Calculated properties

formula, symmetry, case, theory, remark, result
ZnTe, F-43m, "C on Te's site, charge -2, no free-carrier scattering, 1e20 defects/cm³", HSE06 (partly with r²SCAN force constants) + T-matrix and Boltzmann transport, the same calculation in r2SCAN missed its lab check on dopants that give free carriers; the defect's scattering is probably a little low, "κ_L (300 K, boundary MFP 20 nm) 2.19 W/(m K); κ_L (300 K, boundary MFP 100 nm) 4.29 W/(m K); κ_L (300 K, boundary MFP 1000 nm) 8.35 W/(m K)"
Rh(CH2CHCH2)(CO)2* + O* → Rh(CH2CHCH)(CO)2* + OH* over Rh(111) at an O precoverage of 7.9 per nm², -, surface cell area 1.01 nm², optB88-vdW//rev-vdW-DF2, "the same calculation in rev-vdW-DF2 missed its lab check on clean surfaces' barriers; the layer rearranges into a higher form than its reference, and a lower one may exist; the search may have missed a lower arrangement of the layer", "E_a relative to separately adsorbed reactants 1.67 eV; TS energy shift, covered minus clean surface, gas-referenced 2.41 eV"
"F-covered monoclinic HfO2(-111), 18.3 F atoms/nm²", -, "ligand transfer F* + CH3COOH → CH3COO* + HF, which hands CH3COO to a top Hf atom (originally bonded to 5 F and 3 O), 1.31 nm² surface cell", r²SCAN+rVV10, "this method missed its lab check on barriers; a lower path may exist; other bonds change too; the saddle may be that of another motion; the starting site has a lower form; the surface is metastable, as it has a lower form", activation energy from the adsorbed state 1.67 eV; transition-state energy relative to the separated reactants 0.17 eV; reverse activation energy from the adsorbed products 0.85 eV
amorphous Ga-Zn-O with Ga:Zn = 5:1, -, "O atom (bonded to 2 Ga and 1 Zn; 3.62 Å from the defect) at an O vacancy (charge 0; the missing O was bonded to 3 Ga; nearest metals Ga at 1.6 Å, Ga at 1.6 Å, Ga at 2.9 Å, Zn at 3.7 Å and Ga at 3.7 Å)", LAK on r²SCAN geometries, such values missed their lab check; a learned potential made the glass, ¹⁷O quadrupole coupling constant (C_Q) 4.79 MHz
ordered Mg0.75Cd0.25Te, #215, "point defect Sc_{Mg}, atomically ordered alloy", r²SCAN+rVV10 with HSE06 band edges + a polaron self-interaction correction, this method missed its lab check on levels, 0–0 transition energy for hole capture starting from charge state 0 1.94 eV; Franck–Condon shift for hole capture at charge 0 0.24 eV; average vibrational quantum for hole capture by a center of charge 0 22 meV; lower bound on the Huang–Rhys factor S for hole capture in charge state 0 10.9; classical hole capture barrier (q = 0) 2.94 eV; luminescence band width at room temperature for capture of a hole by the defect with charge 0 0.27 eV
gas-phase AlH(CH3)2···SiH(CH3)3 adduct formed prior to ligand exchange to AlH2(CH3) and Si(CH3)4, -, S = 0, ωB97X-D3(BJ), -, Al–C separation for the bond that undergoes scission in the reaction 1.96 angstrom; MBO(Al–C) for the bond broken during the reaction 1.06; Si–H separation for the bond that undergoes scission in the reaction 1.52 angstrom; MBO(Si–H) for the bond broken during the reaction 0.72; Al-H bond distance (bond that forms during the reaction) 1.91 angstrom; Al-H Mayer bond order (bond formed by the reaction) 0.20
amorphous In-Ga-O with In:Ga = 1:2, -, "O atom (bonded to 1 In and 2 Ga; 1.65 Å from the defect) at interstitial H (charge +1; as a hydroxyl; nearest metals Ga at 2.3 Å, Ga at 2.5 Å, Ga at 2.6 Å, In at 2.8 Å and In at 2.9 Å)", r²SCAN, "not checked against measurements; a learned potential made the glass; without the cell's charged background, about 0.2 eV higher per unit of positive charge; with the core hole its sign may differ", initial-state oxygen 1s core-electron binding energy minus its mean value in the film without defects 0.15 eV; initial-state O 1s core-level binding energy shift relative to the same atom in the defect-free structure 0.30 eV
NiSi2, Fm-3m, "dissolved Cd, rich limits set by the pure elements or spontaneous vacancies, ignoring other compounds", PBEsol on r²SCAN geometries, the same calculation in r2SCAN missed its lab check; this route is in doubt, "equilibrium activation energy for diffusion by the Si vacancy mechanism, relative to its most stable site (Ni-rich limit) 1.32 eV; equilibrium activation energy Q for diffusion via Si vacancies in the Si-rich limit, measured from its lowest-energy site 2.00 eV"
"GaN:Ca,Zr (16.7 and 16.7 cat%, respectively), layered hexagonal structure with the layers fixed flat", -, "ε_xx = ε_yy = +2% referred to the wurtzite phase's (0001) plane, one SQS realization, Ga32Ca8Zr8N48", r²SCAN+rVV10, not checked against measurements, ΔE relative to the wurtzite film 244.3 meV per formula unit
CH3C(CH3)NC(CH2)NCH(CH2)CH2* → CH3C(CH2)NC(CH2)NCH(CH2)CH2* + H* on the Ni/Si-terminated NiSi(010) surface (lattice parameters b < a < c), -, -, rev-vdW-DF2, -, "length of the breaking C-H bond in the transition state 1.54 angstrom; absolute value of the transition-state imaginary frequency, frozen slab 856 cm^-1; total net Bader charge of the adsorbed species in the TS geometry -2.40 e; zero-point energy correction to the forward activation energy -0.15 eV"
amorphous MgAl2O4 network, -, "one triplet O2 molecule, lowest-energy site in one cell, centered 2.29 Å from the nearest atom of the pristine glass, shortest contact O–Mg 2.24 Å", PBE0-D3(BJ) on r²SCAN+rVV10 geometries, not checked against measurements; a learned potential made the glass; bonds of the glass change; the search can miss sites where the gas takes an electron or reacts, "insertion energy (from the gas phase, negative when bound) 0.57 eV"
(0001) surface of AlN with three fluorine atoms for every four outermost aluminum atoms, -, "C atom (bonded to 3 H and Si; one of 2 alike) of intact adsorbed SiMe3(NMe2), areal coverage of 1.00 per square nanometer", PBEsol ΔSCF on r²SCAN+rVV10 geometries, "its lab check passed, but had no case like this; the slab has an unscreened polarization field; the slab's own field lowers the top's lines by roughly 0.55 eV against the substrate's; a bond of the surface opens", "C 1s core ionization energy (relative to the vacuum level of the surface with no adsorbate, calibrated using one experimental peak) 289.78 eV"
amorphous Ga-Zn-O with Ga:Zn = 1:1, -, "Ga atom (bonded to 5 O; to 4 O without the defect; 2.67 Å from the defect) at interstitial H (charge +1; as a hydroxyl; nearest metals Ga at 2.4 Å, Zn at 2.4 Å, Ga at 2.7 Å, Ga at 2.7 Å and Zn at 2.9 Å)", r²SCAN, such values missed their lab check; a learned potential made the glass; includes a lasting rearrangement of the glass, ⁷¹Ga C_Q 20.1 MHz; EFG asymmetry parameter η 0.86
Ti5Si3, #193, "vanadium at the Ti position, most favorable crystallographically distinct site, rich conditions limited only by the pure elements or spontaneous vacancies, no other intermetallics or compounds included", PBEsol on r²SCAN geometries, not checked against measurements, heat of solution of bulk vanadium at the Ti-rich limit 0.08 eV; heat of solution of bulk vanadium at the Si-rich limit -1.26 eV
interstitial H in amorphous In-Mg oxide (In:Mg = 5:1), -, mean over samples, HISS + transition-state theory with r²SCAN prefactors, "a learned potential made the glass; the activation energy is too high, to judge by measurements on In-Ga-Zn oxides", "activation energy of the defect diffusion coefficient, charge +1, 100–400 °C 1.32 eV"
bixbyite In2O3, -, "(C_{O}–Ti_{In}) defect complex, charge +2, spin 1/2, on the In site with 6 O at a mean 2.19 Å, about C1 symmetry, nucleus: In with 5 O at 2.16 to 2.20 Å and 1 C at 2.40 Å, 2.4 Å from the atom with the most spin", PBEsol on HSE06 geometries, the isotropic part lacks core polarization, "Fermi contact hyperfine parameter a of ¹¹⁵In 389 MHz; axial component of the ¹¹⁵In hyperfine tensor, (A∥ − a_iso)/2 22.5 MHz"
"Si(111), with one CH3 on each top Si atom", -, "one impact of a neutral 25 eV Ar atom, incident along the normal, aimed at a point 0.1 Å from the highest Si atom, on a line that passes 0.96 Å from H 2.3 Å above the top and 0.99 Å from H 2.3 Å above the top, slab at 0 K, depths below the host's highest atom, negative above it", r²SCAN molecular dynamics, "one trajectory, not a mean", PE gain (t = 355.6 fs) 10.06 eV
B substituting for Si at the (103)[010] symmetric tilt grain boundary in C11b MoSi2, -, one solute atom per 0.99 nm², RPBE, not checked against measurements, "minimum segregation energy over all sites, relative to a substitutional site in bulk MoSi2 (negative if bound) -0.33 eV"
"HfO2:(La,H) in the polar Pca2₁ phase, 3.12% cation-site La and 1.56% anion-site H", -, "zero stress, single Hf31LaO63H SQS, homogeneous polarization switching via the tetragonal phase", LDA, the same calculation in r2SCAN+rVV10 missed its lab check; real films switch at far lower fields, "E_c (intrinsic, max. path slope, forward) 17.9 MV/cm; intrinsic coercive field for backward switching, from the steepest slope of the energy path 16.3 MV/cm"
bare β-Si3N4(10-10), -, "C atom (in C2H5; bonded to 3 H and C) of reacted ZnEt2 (split into C2H5Zn (on N) and C2H5 (on Si)), coverage 0.76 per nm²", r²SCAN+rVV10, other products may be lower, shortest C–H bond length 1.09 angstrom; largest bond length d(C–H) 1.10 angstrom; C-C bond distance 1.53 angstrom; z coordinate relative to the highest non-hydrogen atom of the slab without adsorbate 2.8 angstrom
bare Mo(110), -, "one impact of a neutral 25 eV Xe atom, incident along the normal, aimed at a point 0.1 Å from the highest Mo atom, on a line that passes 0.10 Å from Mo at the top and 1.47 Å from Mo 2.1 Å below the top, slab at 0 K, depths below the host's highest atom, negative above it", r²SCAN molecular dynamics, "one trajectory, not a mean", projectile depth d(t = 84.9 fs) -1.38 angstrom; projectile depth d(t = 128.6 fs) -1.35 angstrom; projectile depth d(t = 211.8 fs) -1.61 angstrom; projectile depth d(t = 294.2 fs) -2.27 angstrom; projectile depth d(t = 358.3 fs) -3.46 angstrom; projectile depth d(t = 407.1 fs) -4.64 angstrom
ZrC, #225, "Ge impurity, rich limits from the elemental reference phases or the onset of spontaneous vacancy formation, neglecting secondary compound phases", RPBE on r²SCAN geometries, not checked against measurements, "activation energy for interstitial diffusion at equilibrium under Zr-rich conditions, referenced to the most stable site 6.64 eV; activation energy for interstitial diffusion at equilibrium under C-rich conditions, referenced to the most stable site 5.77 eV"
migration of nitrogen in the plane of the coincidence interface between Cu(111) and the Ti-terminated (111) face of TiN, -, "lattices matched 4:3 by surface cells, in-plane rotation 30°, TiN lattice strained to fit by -2.4% and -2.4%", RPBE, the same calculation in r2SCAN missed its lab check; an idealized interface, segregation energy from the energetically most favorable site in bulk copper (negative if exothermic) -2.90 eV
"(0001) face of wurtzite-structure ZnO after hydroxylation, carrying 5.6 OH bridges per nm²", -, "C atom (bonded to 3 H and N; C-N 1.45 Å; one of 4 alike) of intact adsorbed HfCp(NMe2)3, areal coverage of 0.92 per square nanometer", HSE06 ΔSCF on r²SCAN+rVV10 geometries, "its lab check passed, but had no case like this; the slab has an unscreened polarization field; partly dissociated, with a bond stretched by over 18%; the slab's own field lowers the top's lines by roughly 0.2 eV against the substrate's; a bond of the surface opens", "C 1s core ionization energy (relative to the vacuum level of the surface with no adsorbate, calibrated using one experimental peak) 287.80 eV"